DFT results

B2 ruthenium monosilicide / DFT-PBE (remark: doubtful: it includes the strain energy of another functional's geometry) / formation energy -0.60 eV/atom; vs experiment: RuSi (phase not stated): formation enthalpy -84.098 kJ/mol
trigonal SrAl₂Si₂ (P-3m1) / DFT-PBEsol / formation energy -0.30 eV/atom
VBr₃ (vanadium(III) bromide), atomically thin sheet / PET-OMat-S (machine-learned potential) / formation energy -1.06 eV/atom
orthorhombic AlB₃Sb₂As₂ (Cmm2) / PET-OMAD-S+D3(BJ) (machine-learned potential) / formation energy 0.30 eV/atom
MgZnO2 (P3m1) / PBEsol+D3 (remark: doubtful: it includes the strain energy of another functional's geometry) / formation energy -2.15 eV/atom
BeCdO2 (Pmn21) / MACE-MPA-0 (machine-learned potential) / formation energy -1.86 eV/atom
trigonal AlFe₂Co₃ (P-3m1) / DFT-PBE (remark: doubtful: it includes the strain energy of another functional's geometry) / formation energy -0.23 eV/atom
orthorhombic In₃Sb₂As (Cmc2₁) / DFT-PBEsol / formation energy -0.10 eV/atom
triclinic In₄B₂As₃P₃ (P1) / DFT-r2SCAN (remark: doubtful: it includes the strain energy of another functional's geometry) / formation energy -0.16 eV/atom
FeB-type hafnium monosilicide (Pnma) / DFT-PBE / formation energy -0.84 eV/atom; vs experiment: formation enthalpy -34 kcal/mol, or -0.737 eV/atom (298 K, listed as formation energy)
Hg2Zn4Se5Te (P3m1) / SevenNet-0+D3(BJ) (machine-learned potential) / formation energy -0.45 eV/atom
monoclinic TiWGa₆ (C2/m) / PET-MAD-S 1.6 (machine-learned potential) / formation energy -0.17 eV/atom
tetragonal LiZnPTe₄ (I-4) / DFT-PBEsol / formation energy -0.18 eV/atom
orthorhombic LaSn₂ (Cmmm) / DFT-PBEsol / formation energy -0.74 eV/atom
Ba3Sc2S6 (I4/mmm) / DFT-PBE (remark: doubtful: it includes the strain energy of another functional's geometry) / formation energy -2.05 eV/atom
hexagonal ZrNb₃B₈ (P6/mmm) / PET-OMat-S (machine-learned potential) / formation energy -0.77 eV/atom